DD-PBE0 on HSE06 geometries predicts that interstitial Ti in diamond cubic silicon in Fd-3m, cubic (charge +2, spin 1, about C3v symmetry, nucleus: Si with 4 Si at 2.35 to 2.42 Å and 1 Ti at 2.81 Å, 2.81 Å from the atom with the most spin, mean of 3 alike) (remark: the isotropic part lacks core polarization) has an isotropic hyperfine constant a(²⁹Si) of -2.28 MHz and a ²⁹Si anisotropic hyperfine parameter b (with A∥ = a + 2b) of -5.24 MHz.

DD-PBE0 on HSE06 geometries gives the complex formed by a C vacancy defect and a Si vacancy defect in 4H-silicon carbide in P6_3mc, hexagonal (4H polytype, charge +1, spin 3/2, on the hexagonal site of C and the hexagonal site of Si, about C3v symmetry, nucleus: Si with 4 C at 1.88 to 1.89 Å, 3.58 Å from the atom with the most spin, mean of 3 alike) (remark: a state with opposed spins is lower; not HSE06's ground state; the isotropic part lacks core polarization) an isotropic hyperfine constant a(²⁹Si) of 0.68 MHz and a ²⁹Si anisotropic hyperfine parameter b (with A∥ = a + 2b) of -0.11 MHz.